Computed values

Within r²SCAN+rVV10, a wurtzite-type Al0.67Sc0.33N(0001) capacitor with Ti-terminated TiN(111) electrodes at zero bias (8 cation planes thick, ordered alloy with zigzag chains of the rarer cation, rock-salt TiN strained to fit the film, abrupt single-domain model, with Mo in place of the metal of the electrode's first plane at its top interface, polarized away from the top interface, at the interface that the polarization points away from) (remark: not checked against measurements; the electrode is strained by up to 5.6%; an electrode reconstructed) is found to have an areal density of contacts from the film's N to the electrode's Mo of 25.3 per nm², a shortest length of contacts from the film's N to the electrode's Mo of 2.27 Å, a mean length of contacts from the film's N to the electrode's Mo of 2.34 Å, an areal density of contacts from the film's Al to the electrode's Mo of 14.5 per nm², a shortest length of contacts from the film's Al to the electrode's Mo of 2.64 Å and a mean length of contacts from the film's Al to the electrode's Mo of 2.86 Å.